DFT results

InWO3 (Pm-3m) (started as R3c) was studied in GGA-PBE, where its formation energy equals -1.62 eV atom⁻¹.
SrCaRu2O6 (I-42m) was studied in LDA, where its formation energy equals -2.21 eV atom⁻¹.
Within revTPSS, γ-ZrH (remark: doubtful: it includes the strain energy of another functional's geometry) is found to have a formation energy of -0.48 eV atom⁻¹.
RuNiGe4 (R-3m) was studied in r²SCAN, where its formation energy equals -0.08 eV atom⁻¹.
Within LDA, Ti3Zr3C4 (P3m1) is found to have a formation energy of -0.72 eV atom⁻¹.
Mn2SeTe (P-4m2) was studied in MACE-MPA-0 (machine-learned potential) (remark: not the ground state), where its formation energy equals -0.28 eV atom⁻¹.
Within vdW-DF-cx, MgZnO2 (R-3m) is found to have a formation energy of -2.25 eV atom⁻¹.
ZrS2 (Fd-3m) was studied in SevenNet-0 (machine-learned potential), where its formation energy equals -1.49 eV atom⁻¹. Measurements on ZrS2 (α, P-3m1) find a formation enthalpy of -577.39 kJ/mol (298 K).
Within GGA-PBEsol, LaAlGe (I41md) (remark: doubtful: it includes the strain energy of another functional's geometry) is found to have a formation energy of -0.74 eV atom⁻¹.
Within GGA-PBEsol, FeCo2Ni (P-6m2) is found to have a formation energy of 0.04 eV atom⁻¹.
Within r²SCAN, Re2CuGa (P4/mmm) is found to have a formation energy of 0.44 eV atom⁻¹.
Within r²SCAN, δ′-NbN (atoms initially in the NiAs-type arrangement) is found to have a formation energy of -1.13 eV atom⁻¹. In experiments on NbN (ε, hexagonal, P63/mmc), the formation enthalpy is -236.6 kJ/mol.
Within PW91, BaPd2As2 (I4/mmm) (initial structure: C2/m) (remark: doubtful: it includes the strain energy of another functional's geometry) is found to have a formation energy of -0.75 eV atom⁻¹.
Within r²SCAN, Mg4As2O9 (P-3c1) (P-3c1 ordering, 67% unlike pairs) (remark: doubtful: it includes the strain energy of another functional's geometry) is found to have a formation energy of -2.18 eV atom⁻¹.
Ba2CaSn3O9 (Amm2) was studied in GGA-PBE, where its formation energy equals -2.13 eV atom⁻¹.
Within GGA-PBE, SrCu2Ga (R-3m) is found to have a formation energy of -0.25 eV atom⁻¹.
Within LDA, In5GaP6 (Pm) is found to have a formation energy of -0.24 eV atom⁻¹.
Within GGA-PBE, GaNbC2 (P63mc) is found to have a formation energy of 0.31 eV atom⁻¹.
TaSbS5 (I4mm) was studied in AM05 (remark: doubtful: it includes the strain energy of another functional's geometry), where its formation energy equals -0.10 eV atom⁻¹.
Within LDA, Ti2PdAg (Pmm2) (remark: doubtful: it includes the strain energy of another functional's geometry) is found to have a formation energy of -0.27 eV atom⁻¹.
Within r²SCAN, MoCoNiSi6 (Imm2) (remark: doubtful: it includes the strain energy of another functional's geometry) is found to have a formation energy of -0.21 eV atom⁻¹.
Ba2InVO6 (P4/mmm) was studied in GGA-PBEsol, where its formation energy equals -2.47 eV atom⁻¹.
InGa2As2Sb (Imm2) was studied in GGA-PBE (remark: doubtful: it includes the strain energy of another functional's geometry), where its formation energy equals -0.22 eV atom⁻¹.
V3Cr3Ga2 (Pmm2) was studied in optB88-vdW (remark: doubtful: it includes the strain energy of another functional's geometry), where its formation energy equals -0.11 eV atom⁻¹.
Within GGA-PBE, MgHfAgTl (F-43m) is found to have a formation energy of 0.05 eV atom⁻¹.
Ca2InVO6 (P4/mmm) was studied in GGA-PBEsol, where its formation energy equals -2.33 eV atom⁻¹.
Within SevenNet-l3i5 (machine-learned potential), GeO2 (I41/amd) is found to have a formation energy of -1.54 eV atom⁻¹. In the lab, GeO2 (phase not stated) shows a formation enthalpy of -580 kJ/mol (298 K).
Within GGA-PBE, CuGaAsBr (I212121) is found to have a formation energy of -0.24 eV atom⁻¹.
Within GGA-PBE, Mo2Nb3N5 (R-3m) is found to have a formation energy of -0.58 eV atom⁻¹.
CdHg2S3 (Cm) was studied in PBEsol+D3, where its formation energy equals -0.46 eV atom⁻¹.
Within MS2, CuAlS2 (P63/mmc) (remark: doubtful: it includes the strain energy of another functional's geometry) is found to have a formation energy of -0.76 eV atom⁻¹.
Within r²SCAN, Al8P7As (R3m) (remark: doubtful: it includes the strain energy of another functional's geometry) is found to have a formation energy of -0.73 eV atom⁻¹.